Simulation summary

With r²SCAN, we obtain for the oxygen vacancy after N addition in the near-interface region of Al2O3 (amorphous) on In2O3(001) (bixbyite) (within non-crystalline Al2O3, 1.2 Å from interface no. 1) (remark: one site in one model; shallow levels aren't counted) a stable charge state with the Fermi level at the valence band maximum of bixbyite In2O3 of 3 e and a q_stable (EF = E_CBM of bixbyite In2O3) of 0.00 e.